Within r2SCAN+D4+SOC, In₃AlP₄ [P4̄m2, no. 115] is found to have a ΔH_f of -0.45 eV per atom.